{"compound": "Hf5C2", "space_group": "I4_1/a", "method": "r²SCAN", "atomic volume [Å³ per atom]": 17.5}
{"compound": "HfNbFe3Al", "space_group": "R3m", "system": "double counting: fixed, bands: r2scan, kelvin: 600", "method": "r2SCAN+DMFT at 600 K with a fixed double counting", "proportion of states on the magnetic ions at the poorer edge of the DMFT band gap, defined as 0 if the gap is absent or set by a broad band [%]": 0.00}
{"compound": "MgB3N3Se", "space_group": "P-1", "method": "diffusion Monte Carlo on cohesion (with LDA's fixed nodes, against r2SCAN)", "DMC correction to the cohesive energy [eV/atom]": -0.03}
{"compound": "Co2Ni4B", "space_group": "C2/m", "method": "r²SCAN", "ρ_calc [g/cc]": 8.77, "energy above the convex hull of competing phases [meV/atom]": 62, "cohesive energy E_c [eV/atom]": 4.98, "total density of states (TDOS) at E_F [per eV per atom]": 0.79}
{"compound": "TaMoO", "space_group": "P2_1", "method": "r²SCAN", "enthalpy of formation [eV/atom]": -1.44}
{"compound": "RbCuS", "space_group": "Cmcm", "system": "light: 450, lifetime: 1, gap: HSE06, bands: semilocal", "method": "AMSET (on r2SCAN's bands)", "electron mobility (μ_e) of the cell's absorber [cm2/V·s]": 23.0, "hole mobility (μ_h) of the cell's absorber [cm2/V·s]": 7.6}
{"compound": "(010) La3Mg4Sb5O21 surface", "space_group": "P1", "method": "r2SCAN+U", "remark": "may be polar", "surface energy σ [J/m²]": 1.35}
{"compound": "NdCuO3", "space_group": "Pnma", "method": "r2SCAN+U", "ρ_calc [g/cc]": 6.92}
{"compound": "Y2Cu2MgS5", "space_group": "P2_1/c", "method": "r²SCAN", "ρ_calc [g/cc]": 4.26, "energy above the convex hull of competing phases [meV/atom]": 19, "cohesive energy E_c [eV/atom]": 4.85}
{"compound": "Fe2VO4", "space_group": "Imma", "system": "start: HSE06", "method": "spin-polarised G0W0 from HSE06", "onset of empty d states above E_C in HSE06-based G0W0 [eV]": 0.00}
{"compound": "Be3WN4", "space_group": "Pmn21", "system": "temperature: 300", "method": "r²SCAN", "lattice thermal conductivity along the most conductive direction at 300 K (BTE, r2SCAN) [W m⁻¹ K⁻¹]": 32.35, "direction-averaged phonon thermal conductivity of the isotopically pure crystal at 300 K from the Boltzmann transport equation with r2SCAN [W m⁻¹ K⁻¹]": 31.06, "four-phonon (4ph) share of scattering among the phonons responsible for heat transport at 300 K from the Peierls–Boltzmann equation in r2SCAN [%]": 3.0, "phonon mean free path at which the normalized cumulative κ_L reaches 0.5 (BTE with r2SCAN, T = 300 K) [nm]": 127.4, "κ_ph,a (300 K, r2SCAN BTE) [W m⁻¹ K⁻¹]": 32.35, "lattice thermal cond. κ_latt ∥ b (T = 300 K, r2SCAN, Boltzmann eq.) [W m⁻¹ K⁻¹]": 27.08}
{"compound": "AuSnBO4", "space_group": "P1", "method": "r2SCAN+rVV10", "ρ_calc [g/cc]": 7.68, "energy above the convex hull of competing phases [meV/atom]": 124, "cohesive energy E_c [eV/atom]": 5.22, "total density of states (TDOS) at E_F [per eV per atom]": 0.02}
{"compound": "BaZnSb2O5", "space_group": "P4mm", "method": "r²SCAN", "atomic volume [Å³ per atom]": 16.1}
{"compound": "AlSiO2(BO3)", "space_group": "P-1", "method": "r2SCAN+rVV10", "enthalpy of formation [eV/atom]": -2.97}
{"compound": "GaReI6", "space_group": "P6_322", "method": "r2SCAN+rVV10", "total magnetic moment per atom [μB per atom]": 0.00}
{"compound": "FeSi3O8", "space_group": "P2", "method": "r2SCAN+U", "total magnetic moment per atom [μB per atom]": 0.00}
{"compound": "CrVF7", "space_group": "C222_1", "method": "r2SCAN+U+rVV10", "atomic volume [Å³ per atom]": 11.4}
{"compound": "Ca2TiSe4", "space_group": "P1", "method": "r²SCAN", "remark": "the magnetic order is undecided", "total magnetic moment per atom [μB per atom]": 0.02}
{"compound": "Fe2(P2O7)Cl2", "space_group": "C2", "method": "r²SCAN", "shear modulus μ [GPa]": 10, "elastic modulus [GPa]": 24}
{"compound": "MnZrO3", "space_group": "Pnma", "method": "r2SCAN+U", "K_0 [GPa]": 174}
{"compound": "(10-12) Nb4Mn6NiBe surface", "space_group": "P-3m1", "system": "ISPIN = 1", "method": "GGA-PBEsol", "E_vac − E_F [eV]": 4.16}
{"compound": "La2Ni2Se5", "space_group": "Cmc2_1", "method": "r2SCAN+rVV10", "largest atomic magnetic moment [μ_B]": 1.38, "saturation magnetic polarisation J_s [T]": 0.00}
{"compound": "TlAg2AsS4", "space_group": "I-42m", "method": "HSE", "computed smallest direct band-gap energy E_g,dir [eV]": 2.28}
{"compound": "TlFeO3", "space_group": "R3m", "method": "r²SCAN", "ρ_calc [g/cc]": 8.19, "energy above the convex hull of competing phases [meV/atom]": 38, "cohesive energy E_c [eV/atom]": 4.25}